First-principles data

Compound  System  Functional  Remark  Zn 2p core-level binding energy shift relative to the Zn average in the defect-free film [eV]
amorphous InGaZnO₄ (a-InGaZnO₄)  Zn atom (with a share of the trapped electrons; neighbours O at 1.96, 1.97 and 1.97 Å; nearest metal In at 2.73 Å; 2.45 Å from the defect) at interstitial H (charge -1; as a hydroxyl; nearest metals Zn at 2.4 Å, Zn at 2.6 Å, In at 2.8 Å, In at 2.8 Å and In at 2.9 Å)  HSE06 ΔSCF on r2SCAN geometries  not checked against measurements; a learned potential made the glass; it may ionize in a larger cell; metals trap two of the electrons, and in HSE06 such forms are almost never as stable as charge +1; without the cell's charged background, about 0.2 eV higher per unit of positive charge  -0.84